Computed values

Q: What does rev-vdW-DF2 give for ring ligand loss from adsorbed Ni(cyclo[C(CHCH3)CHCHCHCH]) to give Ni* and cyclo[C(CHCH3)CHCHCHCH]* on the Al termination of NiAl(100) (remark: the saddle is mainly another motion than the bond's breaking)?
A: The TS Ni···C distance (bond cleavage) is 2.25 Å, the transition-state imaginary-mode wavenumber with immobile slab atoms, sign dropped is 84 1/cm, the net atomic Bader charges summed over the adsorbate in the transition state is -2.94 e and the ZPE(TS) − ZPE(reactant state) is -0.01 eV.

Q: What does rev-vdW-DF2 give for the reaction Ni(CH2CHCH2)(Cp)* → Ni(Cp)* + CH2CHCH2* on Ni-terminated δ-Ni2Si(100) (axes b < a < c) precovered with 2.9 N(CH3)2 per nm² (surface cell area 1.05 nm²) (remark: the surface itself rearranges; the layer rearranges into a higher form than its reference, and a lower one may exist)?
A: The TS Ni···C distance (bond cleavage) is 3.23 Å, the transition-state imaginary-mode wavenumber with immobile slab atoms, sign dropped is 80 1/cm, the net atomic Bader charges summed over the adsorbate in the transition state is -0.73 e and the ZPE(TS) − ZPE(reactant state) is -0.05 eV.